Computed values

At the r2SCAN with HSE06 band edges level, an Al self-interstitial in rhombohedral LaAlO3 (space group No. 167) (optimal growth conditions for forming the defect) (remark: further charges may be stable) shows a formation energy with Fermi level at valence band top (charge +3) of -4.07 eV.